First-principles data

Formula	Space group	Method	Bare intraband plasma frequency ħω_p [eV]	Lowest unscreened intraband plasma energy over electric-field directions [eV]	Q_LSP (−ε′/ε″) at 633 nm	Solar absorptance of an opaque sample [%]	Daylight transmission at 10 nm thickness [%]	Spectral width of the hyperbolic regime [eV]
Cu6Au2Zn	C2/m	r2SCAN	6.64	6.23	1.3	23	36	0.00